Relaxed structures from a DFT study of perovskite LaLuO3; (110) film at -2% biaxial strain

They can include metastable forms, forms that only their symmetry keeps from distorting, and reference structures, such as a clean host or a free molecule. Many lattices were held, and may come from another functional. Learned potentials proposed many of the starting structures, and made any amorphous part.

A crystal, started in the perovskite structure (LaLuO3), relaxed in PBEsol while clamped as a (110) film:
{"group": "Pnma", "cell": {"a": 6.002, "b": 8.11, "c": 5.735}, "sites": [["La", "4c", 0.0526, 0.25, 0.4862], ["Lu", "4a", 0, 0, 0], ["O", "4c", 0.0512, 0.75, 0.1213], ["O", "8d", 0.1965, 0.5619, 0.6942]]}

A crystal, started in the perovskite structure (LaLuO3), relaxed in r2SCAN+rVV10 while clamped as a (110) film:
{"group": "Pnma", "cell": {"a": 6.02, "b": 8.134, "c": 5.752}, "sites": [["La", "4c", 0.0517, 0.25, 0.4871], ["Lu", "4a", 0, 0, 0], ["O", "4c", 0.0488, 0.75, 0.1183], ["O", "8d", 0.1964, 0.5601, 0.6939]]}

A crystal, started in the perovskite structure (LaLuO3), relaxed in LDA while clamped as a (110) film:
{"group": "Pnma", "cell": {"a": 5.958, "b": 8.045, "c": 5.689}, "sites": [["La", "4c", 0.0536, 0.25, 0.4858], ["Lu", "4a", 0, 0, 0], ["O", "4c", 0.0506, 0.75, 0.1209], ["O", "8d", 0.197, 0.5618, 0.6946]]}
